First-principles data

Calculations on KBe2ScF8 [C2/m] with DFT (r2SCAN) yield an abs(CQ) for Be of 0.581 MHz, a maximum beryllium nuclear quadrupole resonance (NQR) frequency of 0.291 MHz, an EFG tensor eigenvalue Vzz for Sc of -1.53 ×10²¹ V/m², an EFG asymmetry parameter η at the Sc site of 0.46, an abs(CQ) for Sc of 8.13 MHz and a maximum scandium nuclear quadrupole resonance (NQR) frequency of 1.70 MHz. Calculations on orthorhombic W6Nb5Ta [Immm] with DFT (r2SCAN) yield an average Bader charge of Ta of 0.63 e, an average Bader charge of Nb of 0.69 e and an average Bader charge of W of -0.68 e. With DFT (r2SCAN), we obtain for Ti2CoIr2CuAl2 [P-4m2] a Fermi-level density of states of 0.55 per eV per atom. With DFT (r2SCAN), we obtain for orthorhombic Ga16Co3 [Ccce] a calculated VBM–CBM gap of 0.00 eV. With DFT (r2SCAN), we obtain for cubic ZnAuPdTi [F-43m] a plasma frequency of 4.81 eV, a root-mean-square Fermi velocity of 4.32 ×10⁵ m/s and a λ × ρ0 of 9.75 ×10⁻¹⁶ Ω m². With DFT (r2SCAN), we obtain for cubic Pb4BaK [F-43m] an average Bader charge of K of 0.73 e, an average Bader charge of Ba of 1.23 e and an average Bader charge of Pb of -0.49 e. With DFT (r2SCAN), we obtain for orthorhombic ScPdSrSe3 [Cmcm] a Fermi-level density of states of 0.53 per eV per atom. With DFT (r2SCAN), we obtain for orthorhombic GaZnCu2Y [Imm2] an EFG tensor eigenvalue Vzz for Y of 3.65 ×10²¹ V/m², an EFG asymmetry parameter η at the Y site of 0.26, an EFG tensor eigenvalue Vzz for Zn of 1.40 ×10²¹ V/m², an EFG asymmetry parameter η at the Zn site of 0.89, an abs(CQ) for Zn of 4.13 MHz and a maximum zinc nuclear quadrupole resonance (NQR) frequency of 1.11 MHz. Calculations on monoclinic U2ScCs3Te6 [C2/m] with r2SCAN+rVV10 yield an average Bader charge of Cs of 0.75 e, an average Bader charge of Sc of 1.72 e, an average Bader charge of U of 1.72 e and an average Bader charge of Te of -1.24 e. With r2SCAN+rVV10, we obtain for tetragonal CaCs2At2Cl2 [I4/mmm] a calculated minimum direct band gap of 4.23 eV, a calculated Eg^SOC of 3.41 eV and a calculated smallest direct gap including spin–orbit coupling (SOC) of 3.41 eV. With r2SCAN+U, we obtain for monoclinic Nb8FeMn3O24 [P2] a minimum Nb–O interatomic distance of 1.80 Å, a minimum Fe–O interatomic distance of 2.12 Å and a minimum Mn–O interatomic distance of 2.14 Å. With DFT (r2SCAN), we obtain for monoclinic Nb6C5 [C2/m] (remark: metallic, and in good metals electrons carry most of the heat) an electronic heat conductivity λe at 300 K by the Wiedemann–Franz–Lorenz law of 21 W m-1 K-1, a ratio of bulk to shear moduli (K/G) of 1.47, a longitudinal wave speed cL of 7.88 km/s, a transverse sound velocity of 4.70 km/s, a mean acoustic wave velocity of 5.20 km/s, a Debye temperature θD of 673 K and a theoretical minimum κL of 1.8 W m-1 K-1.